Computed values

shorted metal-insulator-metal capacitor with RhAl(110) electrodes and a wurtzite ZnO(0001) dielectric, 8 cation planes thick, CsCl-type RhAl strained to fit the film, abrupt single-domain model, at the interface that the polarization points away from
functional: r2SCAN+rVV10
remark: not checked against measurements; the electrode is strained by up to 6.0%
areal density of contacts from the film's Zn to the electrode's Rh: 8.9 per nm²
shortest length of contacts from the film's Zn to the electrode's Rh: 2.93 Å
mean length of contacts from the film's Zn to the electrode's Rh: 3.05 Å